compound & symmetry & case & method & result \\
\hline
BaIn2Te2Se2 & C2 & - & HSE06 hybrid DFT & density 5.256 g/cm³; nearest-neighbor distance averaged over all atoms 2.794 Å; cell parameter a 10.61 Å; b lattice parameter 8.438 Å; c 6.942 Å; cell angle beta (conventional cell) 127.5 ° \\
Al2GaP3 & P3m1 & -1.2% (0001) biaxial strain & DFT (PBEsol) & energy relative to the unstrained structure 3.655 meV atom⁻¹; average in-plane normal stress (+ tensile, − compressive) -2.366 GPa \\